First-principles data

tetragonal In2NbVO8 (I-4, tetragonal) / SCAN / V/N: 11.2 Å^3/atom
monoclinic In3Al2P3Sb2 (Cm, monoclinic) / GW (G0W0 from HSE06) / calculated largest gap near EF: 1.327 eV / calculated HOMO-LUMO energy gap ΔEHL: 1.327 eV
thortveitite-type manganese(II) pyroarsenate, (110)-oriented surface, 5.2 Å film / DFT (LDA) (remark: not the ground state) / ionization potential: 5.87 eV
orthorhombic Pb2SnS3 (Pmmn, orthorhombic) / hybrid DFT (HSE06) / calculated lowest direct bandgap: 1.256 eV
Sc3Pd4Ag (R-3m), Co substituting for Pd (next to 3 Ag, 6 Pd and 5 Sc), 1 in 16 / DFT (PBEsol) / energy of substitution: 1.37 eV
tetragonal Y4AgIn (P4/mmm, tetragonal) / hybrid DFT (HSE06) / calculated band gap: 0.00 eV
KCuH2 (I-42d), neutral H vacancy, 32-atom cell / PBE0 / calculated HOMO-LUMO energy gap ΔEHL: 1.512 eV / net μ_spin per cell: 1 μ_B / largest on-site spin moment: 0.065 μ_B
rhombohedral In3Sn3Se8 (R-3m, rhombohedral) / DFT (r2SCAN) / unit-cell edge length a: 8.146 Å / unit-cell edge length c: 21.10 Å